Task: estimate the PBEsol at r²SCAN's lattice result for the C_Si defect in α-quartz SiO2 (charge +1, C1 symmetry, local vibrational mode: the highest of 2) (remark: its lab check passed, but had no case like this).
Answer: harmonic vibrational frequency 1512 1/cm

Q: What does GGA-PBEsol give for the band of the skeletal bend at C bonded to four Si (mixed with the motion of the slab's own bonds; one mode per cell) at the reacting site after the step Si2H6(g) → Si2H5* + H* (at the two atoms of one dimer (bare Si and bare C)) on (2×1) reconstruction of clean Si(001) (2.4 nm² cell) (remark: the product may have lower forms)?
A: The harmonic frequency is 589 1/cm.

Task: estimate the r²SCAN result for the H_i-v_O complex in baddeleyite-type HfO2 (charge -1, at a 4-fold site of O, C1 symmetry, local vibrational mode: the 2nd highest of 3).
Answer: harmonic vibrational frequency 1138 1/cm, harmonic LVM frequency ω after D-for-H substitution at the defect 845 1/cm and harmonic vibrational frequency with ¹⁸O substituted for ¹⁶O at an O site 2.22 Å from the defect H atom 1136 1/cm